GeMgS₂ (#186), in the MgSnS₂ lattice / r2SCAN0 / calculated smallest direct gap 3.462 eV
SSc₂Se₂ (#71) / r2SCAN0 / calculated smallest direct gap 2.861 eV
Hg₆S₅Te (#156) / LC-ωPBE / calculated smallest direct gap 3.719 eV
Mg₅O₆Zn (#187) / HSE06 / calculated smallest direct gap 4.622 eV
Cd₂P₂Ra (#164) / SCAN / calculated smallest direct gap 0.907 eV
stannite Cu₂SiTe₄Zn / HSE06 / calculated smallest direct gap 1.174 eV; vs experiment: band gap = 1.47 eV (stannite, 300 K, direct)
B3P2Sb (Imm2), +2.4% uniaxial strain along [100] / DD-RSH-CAM / calculated smallest direct gap 1.432 eV
AgCsF₆Se (#149) / HSE06 / calculated smallest direct gap 5.600 eV
ordered AlP₀.₅As₀.₂₅Sb₀.₂₅ (#160), +3% biaxial strain parallel to (0001), zero out-of-plane strain / r2SCAN50 / calculated smallest direct gap 3.443 eV
Y3Sc2GaN6 (P3m1), on the lattice of Y3Sc2InN6 / revPBE0 / calculated smallest direct gap 2.707 eV
Al₂As₄In₅Sb₃ (#160) / MGGAC / calculated smallest direct gap 0.643 eV
BeCdSe₂ (#8) / PBE0 / calculated smallest direct gap 3.137 eV
O₆PtSr₂Te (#12) / r2SCAN / calculated smallest direct gap 2.013 eV
LiBeAs (P4/nmm), -1.5% biaxial strain in the (100) plane / WC / calculated smallest direct gap 1.172 eV
SbSBr (C2/m) / LDA / calculated smallest direct gap 1.310 eV; vs experiment: SbSBr (Pnma): band gap = 2.2 eV (single crystal, photoconductivity spectrum)
SnSiGe2 (P-4m2), at 1 GPa / MS2 / calculated smallest direct gap 0.562 eV
BaTa₂O₆ (barium metatantalate) (#123) / r2SCANh / calculated smallest direct gap 3.845 eV; vs experiment: BaTa2O6 (tetragonal, P4/mbm): band gap = 3.8 eV
Al₂GaP₃ (#157) / HLE17 / calculated smallest direct gap 2.551 eV
Cd2HgS3 (P3m1) / PBEsol / calculated smallest direct gap 0.330 eV
chalcopyrite zinc silicon nitride, (110) biaxial strain, ε = -1% / HISS / calculated smallest direct gap 5.449 eV / energy relative to the unstrained cell 3.091 meV/atom / mean in-plane stress, positive in tension -4.957 GPa
AgBrCl₃Ga (#1) / GW (G0W0 from HSE06) / calculated smallest direct gap 6.132 eV
ferroselite (iron diselenide), (010) biaxial strain, ε = +2% / GLLB-SC / calculated smallest direct gap 1.523 eV
RhSbSe (P213), at 10 GPa / HSE12s / calculated smallest direct gap 1.630 eV
AlAsB₂P₂ (#119), +2% biaxial strain parallel to (001), zero out-of-plane strain / r2SCAN-L / calculated smallest direct gap 0.953 eV
ordered In₀.₆Al₀.₄P₀.₈Sb₀.₂ (#44), +1.6% strain applied along the [100] axis / HSE06 / calculated smallest direct gap 1.403 eV / energy relative to the unstrained cell 1.981 meV/atom / uniaxial stress, positive in tension 1.572 GPa
GaLu₃O₆ (#36), 12 GPa / r2SCAN / calculated smallest direct gap 4.047 eV
AsF₆NS₂ (#12), 1 GPa / HISS / calculated smallest direct gap 3.532 eV
Cs4InF5 (I4) / LDA / calculated smallest direct gap 3.812 eV
ClF₂Rb (#166), in the CsClF₂ lattice / MS1 / calculated smallest direct gap 4.279 eV
MgO₅TiZr (#36) / PBEsol / calculated smallest direct gap 3.394 eV
F₂OTe (#29) / r2SCAN+D3(BJ) / calculated smallest direct gap 3.903 eV
BaCdOSe (P63mc) / PBEsol+D3 / calculated smallest direct gap 1.651 eV